DFT results

When Ag2Ca2CTe (space group P-6m2) is calculated with DFT (PBE), the formation energy is 0.07 eV atom⁻¹.

We ran DFT (PBE) on HgCd2S2Se (space group P3m1) and found that its formation energy is -0.45 eV atom⁻¹.

When ordered Zr3Si0.5Ge0.5O8 (space group C2) is calculated with DFT (PBEsol) (remark: doubtful: it includes the strain energy of another functional's geometry), the formation energy is -3.28 eV atom⁻¹.

We ran DFT (PBEsol) on Sr3PCl3 (space group Pm-3m) and found that its formation energy is -2.07 eV atom⁻¹.

When GeSiO4 (space group P21) is calculated with LAK (remark: doubtful: it includes the strain energy of another functional's geometry), the formation energy is -2.41 eV atom⁻¹.

As measured, K2SiO3 (phase not stated) has a formation enthalpy of -1545.1 kJ/mol (298 K). When potassium metasilicate (K2SiO3) (space group C2/c) is calculated with MACE-MPA-0 (machine-learned potential), the formation energy is -2.23 eV atom⁻¹.

We ran DFT (PBEsol) on ordered MgSe0.75Te0.25 (space group P3m1) and found that its formation energy is -1.11 eV atom⁻¹.

When Al4P3As (space group R3m) is calculated with DFT (r2SCAN) (remark: doubtful: it includes the strain energy of another functional's geometry), the formation energy is -0.71 eV atom⁻¹.